At the PBEsol level, BaRuAs (P4/nmm) shows a DOS within ~0.2 eV of E$_F$ of 0.736 states/eV per atom.
At the LDA level, cubic NbAl (Fd$\bar{3}$m) shows a DOS within ~0.2 eV of E$_F$ of 0.835 states/eV per atom and a mean Fermi velocity ⟨v$_F$⟩ of 3.762 10⁵ m/s.
According to r²SCAN+SOC, InY2Ag (P4/mmm) has a DOS within ~0.2 eV of E$_F$ of 0.669 states/eV per atom and a mean Fermi velocity ⟨v$_F$⟩ of 3.897 10⁵ m/s.
At the HISS+SOC level, orthorhombic NbCu (Cmcm) shows a DOS within ~0.2 eV of E$_F$ of 0.549 states/eV per atom.